DFT results

tetragonal Bi2 Li4 O1 [P4/mmm] by a learned potential, on a structure that the potential relaxed and DFT didn't -> volume by a learned potential, on a structure that it relaxed and DFT didn't 16.65 Å³ per atom, formation energy by a learned potential, on a structure that it relaxed and DFT didn't -1.093 eV per atom, energy above rivals by a learned potential, on a structure that it relaxed and DFT didn't 52 meV per atom